DFT results

PET-OMat-S (machine-learned potential) run on orthorhombic Ta14SiGe in Cmmm finished: polycrystalline transverse sound velocity = 1.744 km/s, θD from elastic constants = 224.4 K
PET-OMat-S (machine-learned potential) run on triclinic Zn4RhCo7B4 in P1 finished: polycrystalline transverse sound velocity = 3.174 km/s, θD from elastic constants = 483.6 K
PET-OMat-S (machine-learned potential) run on Ti8Mo4NiRh3 in Pm-3m finished: polycrystalline transverse sound velocity = 3.009 km/s, θD from elastic constants = 406.5 K
GFN1-xTB (tight binding) run on monoclinic GaAl2InP3As in Pm finished: polycrystalline transverse sound velocity = 2.887 km/s, θD from elastic constants = 339.0 K
PET-OMat-S (machine-learned potential) run on orthorhombic Ag3ZnCd6Sr in Amm2 finished: polycrystalline transverse sound velocity = 1.112 km/s, θD from elastic constants = 132.0 K
PBEsol run on orthorhombic PdNbGe in Pnma finished: polycrystalline transverse sound velocity = 2.675 km/s, θD from elastic constants = 358.4 K
r2SCAN run on monoclinic Zn2HgMgSeS3 in Cm finished: polycrystalline transverse sound velocity = 2.170 km/s, θD from elastic constants = 256.2 K
MACE-MPA-0 (machine-learned potential) run on orthorhombic Ga4NiCo3Ir4Fe2Hf2 in Fmm2 finished: polycrystalline transverse sound velocity = 2.179 km/s, θD from elastic constants = 303.0 K